DFT results

Formula	Case	Method	Remark	Result
an α-In2Se3-type monolayer of In2S2Se (S-In-S-In-Se from the bottom)	the polar form is the one with its fourfold metal below, in a form with sixfold metals and the middle anion off-centre, on its own relaxed lattice	GGA-PBEsol	not checked against measurements	relative energy with respect to the polar structure -16.09 meV per 5-atom cell
one-layer GaInSe₂Te sheet isostructural with α-In₂Se₃, atomic layers Se-Ga-Te-In-Se counted from the bottom	reversed state with the fourfold cation uppermost, in-plane lattice held at the polar value, polar state having the fourfold cation beneath	DFT-LDA	not checked against measurements; the gap closes away from the polar form, so it's sensitive to the k-mesh	relative energy with respect to the polar structure 213.30 meV per 5-atom cell
monolayer of Al₂Se₂Te adopting the α-In₂Se₃ structure, layer sequence Se–Al–Te–Al–Se from top to bottom	six-coordinated metals, centred central anion, AbCaB sequence, ferroelectric-phase cell	r2SCAN meta-GGA	not checked against measurements	relative energy with respect to the polar structure 134.73 meV per 5-atom cell
an α-In2Se3-type monolayer of AlGaS2Se (S-Al-Se-Ga-S from the bottom)	the polar form is the one with its fourfold metal below, in the reversed form with its fourfold metal above, on the polar form's lattice	HSE06 on r2SCAN+rVV10 geometries	not checked against measurements	relative energy with respect to the polar structure -385.90 meV per 5-atom cell; vacuum-to-vacuum electrostatic potential step (top minus bottom) 1.900 V
Ga₂SSe₂ quintuple layer of α-In₂Se₃ type (Se-Ga-Se-Ga-S from the top)	a polar AbBaC stacking with its lattice relaxed independently, compared with the polar form whose tetrahedral metal is at the bottom	GGA-PBEsol	not checked against measurements	relative energy with respect to the polar structure 4.53 meV per 5-atom cell
monolayer of Al₂SSe₂ adopting the α-In₂Se₃ structure, layer sequence Se–Al–S–Al–Se from top to bottom	six-coordinated metals, centred central anion, AbCaB sequence, ferroelectric-phase cell	r2SCAN+rVV10	not checked against measurements	relative energy with respect to the polar structure 458.91 meV per 5-atom cell
an α-In2Se3-type monolayer of Al2SeTe2 (Se-Al-Te-Al-Te from the bottom)	the polar form is the one with its fourfold metal below, lowest form kept from a search in a 1×1 cell, on the polar form's lattice, space group P3m1	r2SCAN+rVV10	not checked against measurements; only roughly relaxed, and may have returned to the polar or another known form	relative energy with respect to the polar structure -9.00 meV per 5-atom cell; magnitude of the vacuum-level difference across it 1.36 V; height difference h between the uppermost and lowermost atomic planes 6.68 Å